single Rh atom on freestanding 1T-HfSe2 monolayer with two Se vacancies at nearest sites on opposite faces | HSE06+rVV10 on r²SCAN+rVV10 geometries (remark: the same calculation in r2SCAN+rVV10 missed its lab check; the empty opening is metastable) | adsorption energy at the most stable site, relative to the isolated atom (positive = bound): 6.47 eV | saddle-point energy for permeation relative to the free atom: -5.16 eV | energy of the most strongly bound site measured from the adatom state on the pristine sheet: -2.65 eV | energy at the through-sheet saddle point with respect to an adatom on the defect-free sheet: -1.34 eV
Sc-doped Pbcn HfO2 (6.25 cat.% Sc) with compensating O vacancies on 1.56% of O sites, clamped to the polar phase's (001) plane at -3% biaxial strain, in its own lowest orientation, one quasi-random Hf30Sc2O63 cell | PBEsol (remark: not checked against measurements) | total energy difference with respect to the Pca2_1 ferroelectric film: 18.0 meV per formula unit
the gas-phase dissociative ionization e⁻ + SiF2ClI → SiFClI⁺ + F + 2 e⁻ | B2GP-PLYP-D3(BJ)//ωB97X-D3(BJ) (remark: not checked against measurements) | thermodynamic threshold (T = 0 K): 14.31 eV
B33 HfNi (space group Cmcm), axes a < c < b | r²SCAN + Boltzmann transport with electron-phonon scattering (remark: this method missed its lab check; the phonons aren't converged) | electrical resistivity due to phonon scattering at 295 K, current along a: 21.3 micro-ohm cm | ρ_ph along the b axis at 295 K: 29.7 micro-ohm cm | electrical resistivity due to phonon scattering at 295 K, current along c: 28.6 micro-ohm cm | phonon-limited ρ (295 K, from direction-averaged σ): 25.9 micro-ohm cm | EMFP at 295 K (ρλ product / phonon-limited resistivity): 5.52 nm